Simulation summary

InGaZnO4 (amorphous, low density, 4.75 g/cm³), In atom (bonded to 4 O and 1 H; to 5 O without the defect; 2.07 Å from the defect) at an O vacancy holding two H (charge 0; as two H on metals; the missing O was bonded to 2 In, 1 Ga and 1 Zn; nearest metals Zn at 2.0 Å, Ga at 2.4 Å, In at 2.5 Å, In at 2.5 Å and Ga at 3.3 Å)
functional: r2SCAN
remark: not checked against measurements; a learned potential made the glass; with the core hole its sign may differ
initial-state In 1s binding-energy shift (relative to its element's mean in the defect-free film): 0.19 eV
initial-state In 1s binding-energy shift (relative to the same atom without the defect): 0.21 eV